Calculated properties

According to PBEsol ΔSCF on r2SCAN geometries, a vacancy–Cd defect pair (v_P–Cd_Ga) in cubic gallium phosphide (charge -2, atom: P with 3 Ga at 2.32 to 2.33 Å and 1 Cd at 2.59 Å, 2.6 Å from the defect) (remark: such values missed their lab check, which had only other elements; one k-point can split like atoms by about 0.3 eV) has an EB(P 2p) − EB(P 2p, perfect crystal) of -0.94 eV.